Computed values

Q: What does r2SCAN meta-GGA give for Cd on In's site in bixbyite In2O3 (Ia-3) (charge -1, on the In site with 6 O at 2.13 to 2.23 Å, atom: In with 6 O at 2.14 to 2.20 Å, 3.4 Å from the defect)?
A: The net Bader charge on In in the ground state is 1.94 e and the Δq_Bader(In) relative to the pristine bulk is 0.00 e.

Task: estimate the r2SCAN meta-GGA result for a silver atom occupying a gallium lattice site (Ag_Ga) in indium gallium zinc oxide (InGaZnO4) (P2/m) (row-ordered Ga/Zn, charge state 0).
Answer: net Bader charge of one indium atom located 3.7 Å from the centre of the defect 1.94 e, average partial charge from Bader analysis of 3 oxygen atoms 4.0 Å away from the defect center -1.30 e and net Bader charge of one oxygen atom located 4.1 Å from the centre of the defect -1.30 e

Task: estimate the r2SCAN meta-GGA result for In interstitial in carbon-doped oxide (SiCOH) with CH3:Si = 2:3 (q = +2, ensemble mean over amorphous models, lowest-energy site in each) (remark: the glass is a bond-switching model).
Answer: QB(In) 1.46 e and net spin moment 1 Bohr magnetons

Q: What does r2SCAN meta-GGA give for Zn on Ga's site in CuAu-I ordered InGaAs2 (P-4m2) (In and Ga in alternate (001) planes (the real alloy is mostly random), charge -1, atom: In with 4 As at 2.60 to 2.64 Å, 4.1 Å from the defect)?
A: The net Bader charge on In in the ground state is 0.70 e and the Δq_Bader(In) relative to the pristine bulk is -0.01 e.